First-principles data

PBEsol ΔSCF on r2SCAN+rVV10 geometries run on hydroxylated monoclinic HfO2(-111), with 2.3 terminal OH and 2.3 bridging OH per nm², surface Hf atom (bonded to 6 O, and to O of the adsorbate; 1.8 Å below the adsorbate-free surface's top heavy atom; one of 2 alike) beside the adsorbed product of the step O-H* + SiPh(OMe)3 → O-SiPh(OMe)2* + MeOH, coverage 0.76 per nm² (remark: its lab check passed, but had no case like this; the product may have lower forms; less sure for a transition metal in a compound) finished: core-level Hf 4f7/2 binding-energy shift (relative to the substrate's own line) = 0.04 eV